MoCu4 (I4/mmm), (110) surface, 7.2 Å film; SG4 (remark: doubtful: it includes the strain energy of another functional's geometry); surface energy: 2.17 J/m^2
MgZr6Al (P4/mmm), Ga substituting for Al, 1 in 4; HSE06; D(E) averaged from about 0.4 eV below to about 0.4 eV above EF: 0.718 states/eV per atom
Hf4SiP (P4/mcc), substitutional vanadium on the Hf site, site fraction 1/16; PBEsol; D(E) averaged from about 0.4 eV below to about 0.4 eV above EF: 0.457 states/eV per atom
BaZnAlSi2 (I-4m2), (100) surface, 6.7 Å film; r2SCAN; mean nearest-neighbour distance: 2.698 Å; height difference between the highest and lowest nuclei in the film: 4.777 Å; smallest interatomic separation: 2.493 Å